Calculated properties

According to r2SCAN meta-GGA, a neutral B interstitial in V6IrAu [Pm-3] (32-atom cell, from the pure elements) has an E_form of 1.70 eV.
At the r2SCAN meta-GGA level, the Ti4CuZn(110) surface [P4/mmm, tetragonal] (8.2 Å film) shows a specific surface energy of 2.13 J m-2.